DFT results

| crystal | space group | functional | remark | result |
|---|---|---|---|---|
| TaNb6Co6 | R-3m | mBEEF | - | computed band gap 0.00 eV |
| Sr6SSe3Te2 | C2/m | SevenNet-l3i5 (machine-learned potential) | without LO-TO splitting | top optical phonon 159 cm-1 |